First-principles data

formula & space group & functional & result & experimental value \\
\hline
Ca2I3Br & P-3m1 & HSE06 hybrid DFT & calculated band gap 4.81 eV & - \\
LiCe2N3 & Immm, orthorhombic & r2SCAN meta-GGA & electron mass (along b) 7.2 m_e; electron mass (along a) 28 m_e; electron mass (along c) 34 m_e & - \\
SnVO4 & Cmmm & r2SCAN+U & elastic constant (C44) 102 GPa; elastic constant (C55) 149 GPa; elastic constant (C66) 53.0 GPa & - \\
CuZn2SbSe4 & I-42m & r2SCAN + spin-orbit coupling & valence spin splitting 9 meV; conduction spin splitting 85 meV; conduction spin splitting coefficient α 0.98 eV Å & - \\
Au5ZnSn & P4/mmm & r2SCAN meta-GGA & states at Fermi level with spin-orbit coupling 0.34 per eV per atom & - \\
CaMnSi2O6 & C2/c, monoclinic & r2SCAN+U shifted to the HSE06 gap & refractive index at 589 nm (at 36° from c) 1.70; refractive index at 589 nm (along b) 1.72; refractive index at 589 nm (at 51° from a) 1.74 & refractive index 1.719 (johannsenite, at 589 nm, middle principal value) \\
Y6Ru5Au & Immm, orthorhombic & r2SCAN meta-GGA & unscreened plasma energy of free electrons 5.13 eV; lowest plasmon 11.49 eV; plasmonic quality −ε1/ε2 at 633 nm 0.40; sunlight absorbed by an opaque piece 40 %; daylight through a 10 nm film 39 %; width of hyperbolic range 0.00 eV & - \\
SrAcCoO4 & Ama2, orthorhombic & r2SCAN+U & mean Bader charge (Sr) 1.59 e; mean Bader charge (Co) 1.51 e; mean Bader charge (Ac) 2.24 e; mean Bader charge (O) -1.33 e & - \\
Sr2Ni5Cu12 & R-3m, rhombohedral & r2SCAN meta-GGA & mean Bader basin volume (Sr) 16.7 Å³; mean Bader basin volume (Ni) 12.4 Å³; mean Bader basin volume (Cu) 13.6 Å³ & - \\
BaSrCuGeSi2 & Fmmm, orthorhombic & r2SCAN meta-GGA & permittivity at 633 nm (ε1) 9.4; permittivity at 633 nm (ε2) 13 & - \\
Cs2PtTeO6 & P-3m1 & r2SCAN shifted to the HSE06 gap & refractive index at 589 nm (across c) 1.80; refractive index at 589 nm (along c) 2.12 & - \\
Hf4VBi2 & I4/mcm & r2SCAN meta-GGA & mean Bader charge (Hf) 0.94 e; mean Bader charge (V) -1.21 e; mean Bader charge (Bi) -1.27 e & - \\
Ca2PdCu & P21/m, monoclinic & r2SCAN meta-GGA & electrons per atom (filled shells, Pd 4d) 9.7; band centre from the Fermi level (filled shells, Pd 4d) -2.99 eV; electrons per atom (filled shells, Cu 3d) 9.9; band centre from the Fermi level (filled shells, Cu 3d) -2.83 eV & - \\
Ca4BiSbS & I4mm & r2SCAN shifted to the HSE06 gap + spin-orbit coupling & refractive index at long wavelengths 3.00; electronic permittivity 8.99; refractive index at 589 nm 3.59; birefringence at long wavelengths 0.195; birefringence at 589 nm 0.080; onset of direct absorption at 1 per μm 1.39 eV & - \\
Ag3GeTe4 & I-42m, tetragonal & r2SCAN+rVV10 & bulk modulus 49 GPa & - \\
BaAtF & P4/nmm, tetragonal & HSE06 hybrid DFT & calculated band gap 4.58 eV & - \\
Hf2Ni3IrSi4 & P-4m2, tetragonal & r2SCAN meta-GGA & mean Bader basin volume (Hf) 13.4 Å³; mean Bader basin volume (Ni) 13.7 Å³; mean Bader basin volume (Ir) 21.1 Å³; mean Bader basin volume (Si) 12.1 Å³ & - \\
RbPd(SO4)2 & C2/m, monoclinic & r2SCAN shifted to the HSE06 gap & refractive index at long wavelengths 1.85; electronic permittivity 3.44; refractive index at 589 nm 1.98; birefringence at long wavelengths 0.169; birefringence at 589 nm 0.226; onset of direct absorption at 1 per μm 2.67 eV & - \\
SrPd2Si2 & P4/nmm, tetragonal & r2SCAN meta-GGA & states at the Fermi level 0.44 per eV per atom & - \\
Ca5V3O12(O2) & P63/m & r2SCAN meta-GGA & density 3.29 g/cm³ & - \\
K2Pu2TiS6 & C2/m, monoclinic & HSE06 hybrid DFT & calculated band gap 1.04 eV & - \\
Ba8InSn2 & C2/m, monoclinic & r2SCAN meta-GGA & largest spin moment within a sphere 0.26 μB & - \\
Ce2Co4GeP3 & P-4m2, tetragonal & r2SCAN meta-GGA & nearest neighbours (Co–P) 2.26 Å; nearest neighbours (Co–Ge) 2.30 Å; nearest neighbours (Ce–Co) 2.99 Å & - \\
TaNbTe4 & P-6m2 & r2SCAN+rVV10 & mean Bader charge (Ta) 1.30 e; mean Bader charge (Nb) 1.22 e; mean Bader charge (Te) -0.63 e & - \\